Calculated properties

Crystal  Case  Functional  Remark  Distance of closest approach r0 at E = 300 eV [Å]
two-atom system of uncharged Pt and Bi in free space  collision: head-on, energy: CM frame, electronic state: lowest found  scalar-relativistic CCSD(T)  not checked against measurements  1.065